Calculated properties

Within GGA-PBEsol, tetragonal WTa5 in P4/mmm is found to have a resistivity from phonons at 300 K (in the basal plane) of 10.67 μΩ cm, a resistivity from phonons at 300 K (along c) of 17.97 μΩ cm, an electron-phonon coupling constant λ of 0.682 and an electrons' mean free path at 300 K of 5.036 nm.
tetragonal VYO4 in P4/nbm was studied in HSE, where its calculated smallest direct gap equals 3.745 eV. Measurements on VYO4 (I41/amd) find a band gap of 3.8 eV.
hexagonal Cu3Ni2Ag in P6/mmm was studied in HSE12s, where its volume equals 13.3 Å³ per atom.
Within CAM-B3LYP+SOC, TiGeP2O in Cc (remark: without LO-TO splitting) is found to have a highest zone-center phonon of 796 cm⁻¹.